Compound	Space group	Case	Functional	Remark	Result
bare Ge(100), with buckled dimers (p(2×2))	-	surface Ge atom (bonded to 3 Ge, and to I of the adsorbate; 0.5 Å below the adsorbate-free surface's top heavy atom) beside reacted HI (split into I (on Ge) and H (on Ge)), coverage 0.78 per nm²	r2SCAN+rVV10	other products may be lower	smallest bond length d(Ge–Ge) 2.46 Å; longest Ge–Ge bond 2.51 Å; Ge–I(ads) bond length 2.56 Å
periodic anatase TiO₂/SiO₂ (100) heterostructure	-	2 and 1 cation planes in turn, stress-free, space group P1, the ideal anatase cell's axes, single domain at 0 K and fixed strain	r2SCAN+rVV10 with PBEsol's Born charges and ε∞	this method missed its lab check	mean zero-frequency dielectric permittivity ε(0) 27.2; cross-plane static dielectric constant κ 27.0; static dielectric constant along a 27.0; static relative permittivity along the b axis 33.6; c-axis static κ 21.1
gas-phase dissociative ionization e⁻ + La(SiMe3)Cl2 → La(SiMe3)Cl + Cl⁺ + 2 e⁻	-	-	PBE0-D3(BJ)//ωB97X-D3(BJ)	not checked against measurements	thermodynamic threshold energy at 0 K 18.36 eV
Si(111) with 100% of its topmost atoms present as Si–H (one H each)	-	band of the C-C stretch of CH3 bonded to C (mixed with the rock of CH3 bonded to C; the higher in wavenumber of 2 such; 3 modes per cell) at the reacting site after the step Si-H* + Hf(NEtMe)4 → Si-Hf(NEtMe)3* + HNEtMe, 1.2 nm² cell	PBEsol	the product may have lower forms	intensity-weighted average harmonic wavenumber 1045 cm^-1
Ru	Fm3̄m, #225	in tension along [221], other stresses relaxed	RPBE	not checked against measurements; in r2SCAN an instability sets in before the peak	engineering strain at the peak of the tensile stress–strain curve 15 %
amorphous mixed oxide of indium, gallium and zinc in the atomic proportions 1:3:6	-	O atom (bonded to 1 In, 2 Ga and 1 Zn; 3.62 Å from the defect) at interstitial H (charge +1; as a hydroxyl; nearest metals Zn at 2.4 Å, Zn at 2.4 Å, Zn at 2.5 Å, In at 2.8 Å and Ga at 2.8 Å)	LAK on r2SCAN geometries	such values missed their lab check; a learned potential made the glass; includes a lasting rearrangement of the glass	C_Q(¹⁷O) 1.68 MHz
MnCl₂ (bulk)	R-3m	etch reaction MnCl2(s) + SMe2(g) → MnCl2(SMe2)(g)	RPBE//r2SCAN+rVV10	only r2SCAN+rVV10 has a lab check's verdict	overall reaction energy per atom removed 0.26 eV
Re migration along the Ti-terminated Rh(111)/TiN(111) coincidence interface	-	matched at 16:13 surface cells, rotated by 13.9°, TiN strained by -0.4% and -0.4%	PBEsol	the same calculation in r2SCAN missed its lab check; an idealized interface; metastable, as the host can rebuild around the defect; not relaxed in its magnetic state	Re_Rh–V_Rh pair migration barrier along [1̄01] 2.93 eV; Re_Rh–V_Rh pair migration barrier along [12̄1] 2.93 eV
Zn4SeS3	P-43m	interstitial Pt, an ordered alloy	r²SCAN	the spin is unsure; a lower state may be missing	number of unpaired electrons (q = +2) 0.0; number of unpaired electrons (q = +1) 1; number of unpaired electrons (q = 0) 0.0; Pt local moment for q = +1 (PAW sphere) 0.36 μB
a Si vacancy near the interface of HfO2/SiO2 on Si0.75Ge0.25(001) strained to Si	-	1.6 Å into the Si0.75Ge0.25 from interface 4, the lower (001) face of Si0.75Ge0.25 against SiO2, at a site bonded to 4 Si	TASK	one site in one model; one charge is only metastable; the defect moves or rebonds away from this site; includes a wider rearrangement of the stack; the same calculation in HSE06 missed its lab check	energy of the +2/+1 transition level relative to the valence-band edge of Si₀.₇₅Ge₀.₂₅ -0.35 eV
aqueous-phase hydrolysis of the Sc-O linkage by water in the Sc(OH)F(H₂O)-OSc(OH)₂(H₂O) cluster representing Sc₂O₃	-	3 further explicit waters, in pure water, hydrolysis	LC-ωPBE-D3(BJ)/SMD//B3LYP-D4	this method missed its lab check; includes the metal's uptake of water; the metal may hold too few waters; forms with a further bridge, which can be much lower, were left out	Gibbs energy change ΔG for forming the prereaction complex from the separated reactants at 25 °C -71.8 kJ/mol; relative Gibbs free energy of the Sc–O cleavage TS at 25 °C (separated reactants = 0) -33.0 kJ/mol; Gibbs energy ΔG of the post-reactive complex relative to the reactants at infinite separation (25 °C) -46.8 kJ/mol
zinc indium gallium oxide ZnInGaO₄	R3m, #160	Mn substitutional on Zn (Mn_Zn), ordered model, charge +1, 4 unpaired electrons	HSE06	its small supercell probably lowers the symmetry	interatomic distance r(Mn–O) to the 5th closest O atom 2.06 Å; bond-stretching force constant k between Mn and its 5th closest O atom 1.8 eV/Å²
β-ZrF₄(1̄11) slab	-	reaction ZrBr4* → Zr vacancy + ZrBr4(g) at a top Zr atom (originally bonded to 6 F), 1.80 nm² cell	ωB97M-V//r2SCAN+rVV10	not checked against measurements; a state may be metastable	E_des of the etch product 1.37 eV
nitrogen dangling bond with three Ga neighbours plus an added F atom, near the interface of a HfO₂ on GaN(0001) stack	-	1.2 Å into the GaN from interface 2, the N face, (000-1), of GaN against HfO2	HSE06	one site in one model; shallow levels aren't counted; a lower structure may be missing; the passivant also bonds to other atoms; the passivant doesn't stay bonded at the defect; the defect moves or rebonds away from this site; its depth differs with its charge	stable charge state q at EF = EV (GaN) 0.00 e; thermodynamically stable charge state at EF = E_CBM in GaN -2 e
6-atom tantalum cluster on the (111) surface of rhodium	-	lowest form found, unreacted with the surface	PBEsol	the same calculation in r2SCAN+rVV10 missed its lab check; a larger cell may hold a lower, longer shape	average adatom–adatom binding energy per atom of the cluster, isolated-adatom reference (positive = attractive) -0.18 eV; E_(N−1) + E1 − EN (adsorbed clusters and isolated adatom) 0.01 eV; E/atom above the bulk metal 0.41 eV; cluster binding energy per atom with respect to atoms in vacuum (> 0 if bound) 8.52 eV; energy to split into supported clusters of 4 and 2 atoms 0.37 eV; energy to split into supported clusters of 3 and 3 atoms 0.56 eV
hydroxylated α-Al2O3(1-102), with 4.1 terminal OH and 4.1 bridging OH per nm²	-	C atom (bonded to 3 H and C) of intact adsorbed EtOH, coverage 0.82 per nm²	HSE06 ΔSCF on r2SCAN+rVV10 geometries	-	C 1s core-level binding energy (CLBE, from the surface's pre-adsorption vacuum level, aligned to one measured peak) 290.35 eV
Mo	Im3̄m, #229	vacancy-assisted Bi migration, on Mo's site, paired with a vacancy of Mo	RPBE on r2SCAN geometries	the same calculation in r2SCAN missed its lab check on differences between solutes	Q with thermal equilibrium vacancies 3.61 eV; Ea for diffusion at constant cv 0.82 eV
Ag3Sn	Pmmn	cleavage on the (001) plane, D0a structure, axes b < c < a, cut between atomic planes 1.75 Å apart, with Ag and Sn outermost on both sides	r²SCAN	-	rigid decohesion energy at an opening of 1.4 Å 0.975 J m⁻²; rigid decohesion energy at an opening of 1.9 Å 1.178 J m⁻²; rigid decohesion energy at an opening of 2.6 Å 1.328 J m⁻²; rigid decohesion energy at an opening of 3.6 Å 1.388 J m⁻²; ideal work of separation (rigid, fully separated) 1.432 J m⁻²
Ag	Fm-3m	Al migration by the vacancy mechanism, path: the lowest for long-range travel, on Ag's site, paired with a vacancy of Ag	PBEsol	a rival form or path lies close; this method missed its lab check	minimum eigenvalue of ΔPij = Pij(saddle) − ⟨Pij(ground state)⟩, averaged over orientations, P being the elastic dipole tensor (positive for expansion) -0.3 eV; ΔP2 (ΔP1 ≤ ΔP2 ≤ ΔP3), principal values of the saddle-point elastic dipole minus the orientation-averaged ground-state dipole, positive = expansive 0.4 eV; largest eigenvalue of ΔPij = Pij(saddle) − ⟨Pij(ground state)⟩ averaged over orientations (positive for lattice expansion) 5.1 eV
baddeleyite (ZrO₂)	-	Cl–La defect pair (Cl_O–La_Zr), charge +1, spin 1/2, on the O site with 3 Zr at a mean 2.09 Å, about C1 symmetry, nucleus: O with 3 Zr at 2.22 to 2.32 Å and 1 Cl at 2.35 Å, with the most spin	DD-PBE0 on HSE06 geometries	this charge is never the stable one	¹⁷O isotropic hyperfine coupling constant -46.4 MHz; ¹⁷O anisotropic hfi parameter (A∥ − a)/2 -115 MHz; eQV_zz/h at the ¹⁷O nucleus -12.4 MHz; spin-up minus spin-down electron count in the atom's Voronoi cell 0.742 electrons
freestanding Hf₀.₅Zr₀.₅O₂ membrane with (001) faces and 6 cation layers, derived from the polar oIII polymorph (Pca2_1)	-	polar axis c, Hf and Zr in alternate planes, 1×2 cell, with 2 × (OH⁻ added on the positive face and H⁺ added on the negative face), doped with 1 N for O and 1 F for O per 53 Å² cell, dopants in the outermost cation layer at the polarization's positive face	LDA on r2SCAN+rVV10 geometries	not checked against measurements; includes a lasting rearrangement of the host	N incorporation energy from HF and NH₃ with H₂O formed 0.256 eV per N
amorphous Ga-Zn-O with Ga:Zn = 2:1	-	O atom (bonded to 2 Ga and 1 Zn; 2.73 Å from the defect) at interstitial H (charge +1; as a hydroxyl; nearest metals Zn at 2.3 Å, Ga at 2.4 Å, Zn at 2.8 Å, Ga at 3.0 Å and Ga at 3.1 Å)	HSE06 on r2SCAN geometries	such values missed their lab check; a learned potential made the glass	C_Q(¹⁷O) 6.18 MHz
gas-phase formation of SiCl₃NHN(CH₃)₂ and HCl from SiCl₄ and (CH₃)₂NNH₂ by protonolysis	-	-	r2SCAN-D4//ωB97X-D3(BJ)	the same calculation in ωB97M-V missed its lab check on activation energies	activation enthalpy ΔH‡ at 298 K for the singlet pathway from isolated reactants 61.7 kJ/mol
pristine (100)-oriented Si₀.₅Ge₀.₅ surface with p(2×2)-ordered asymmetric dimers	-	one impact of a neutral 50 eV Ar atom, incident at 55° from the normal, on a line that passes 0.66 Å from Si 3.0 Å below the top and 1.91 Å from Si 1.8 Å below the top, slab at 0 K, depths below the host's highest atom, negative above it	r2SCAN molecular dynamics	one trajectory, not a mean	kinetic energy carried by the projectile 0.8 fs into the trajectory 50.04 eV; kinetic energy carried by the projectile 5 fs into the trajectory 50.03 eV; kinetic energy carried by the projectile 9.2 fs into the trajectory 49.97 eV; kinetic energy carried by the projectile 13.4 fs into the trajectory 49.77 eV; kinetic energy carried by the projectile 17.6 fs into the trajectory 49.32 eV; kinetic energy carried by the projectile 21.8 fs into the trajectory 48.50 eV
amorphous In-Ga-O with In:Ga = 1:5	-	Ga atom (bonded to 5 O; 3.45 Å from the defect) at interstitial H (charge -1; as H on metal; nearest metals Ga at 1.5 Å, Ga at 2.6 Å, Ga at 2.7 Å, In at 2.8 Å and Ga at 3.1 Å)	LAK on r2SCAN geometries	such values missed their lab check; a learned potential made the glass; usually not the lowest form at this charge; includes a lasting rearrangement of the glass; the sign means little, as η is near 1	⁷¹Ga quadrupole coupling C_Q (eQV_zz/h) 16.9 MHz
As vacancy complexed with 2 H near the Al₂O₃/As-terminated In₀.₅Ga₀.₅As(001) heterointerface	-	1.1 Å into the In0.5Ga0.5As from interface 1, the upper As-terminated (001) face of In0.5Ga0.5As against Al2O3	HISS	one site in one model; shallow levels aren't counted	charge state stable throughout the band gap of In₀.₅Ga₀.₅As 1 e
alpha-quartz SiO₂	-	P–H defect pair (P_Si–Hᵢ), net spin 0 μB at charge 0 and 1 μB at charge -1	r²SCAN	one charge is never the lowest (negative U); such energies were too low in their lab check	E_abs for electron photoemission to the conduction band from q = -1 (vertical) 2.58 eV; vertical emission energy for radiative capture of a hole by the defect in charge state -1 4.03 eV
amorphous In-Zn-O with In:Zn = 1:1	-	In atom (bonded to 5 O; 2.74 Å from the defect) at interstitial H (charge +1; as a hydroxyl; nearest metals In at 2.4 Å, Zn at 2.4 Å, In at 2.7 Å, Zn at 2.7 Å and In at 2.7 Å)	r²SCAN	not checked against measurements; a learned potential made the glass; without the cell's charged background, about 0.2 eV higher per unit of positive charge; with the core hole its sign may differ	initial-state In 1s core-level shift (CLS) from the mean In binding energy in the defect-free film -0.24 eV; In 1s BE shift (initial state only, same atom, defective minus pristine) 0.04 eV
clean InN (112̄0)	-	reaction C3H8(g) → CH(CH3)2* + H* (dissociative adsorption; CH(CH3)2 goes to the In atom and H to the N atom) at two bonded surface atoms (bare In and bare N), 1.40 nm² cell	RPBE//r2SCAN+rVV10	not checked against measurements	energy of adsorption before reaction, with negative values for bound states 0.25 eV; reaction energy at the most stable site found, from separated reactants to product -0.29 eV
hydrogen adatom on nitrogen-precovered iridium (111) (3.7 × 10¹⁴ N atoms/cm²)	-	1.61 nm² cell	r2SCAN+rVV10//rev-vdW-DF2	the same calculation in rev-vdW-DF2 missed its lab check on clean surfaces	E_form (ref. H₂(g)) -0.61 eV
I-loss step SiCl₂I* → SiCl₂* + I* on the ScSi(010) slab (Sc/Si-terminated, bulk cell edges c < a < b)	-	-	rev-vdW-DF2	not checked against measurements	reaction energy for separately adsorbed reactants and products -1.23 eV
zero-bias junction of FE Hf₀.₅Zr₀.₅O₂(001) (Pca2_1) with Ti-terminated TiN(111) on both sides	-	8 cation planes thick, ordered alloy, rock-salt TiN strained to fit the film, abrupt single-domain model, polarization counted from cubic fluorite, with Ta in place of the metal of the electrode's first plane at its top interface	r2SCAN+rVV10	not checked against measurements	difference in electron barrier height averaged over both contacts (upward minus downward polarisation) 0.46 eV; energy of the up-polarized state relative to the down-polarized state -0.29 J m⁻²; top-electrode voltage at which both polarization states are equally stable (to first order) 0.28 V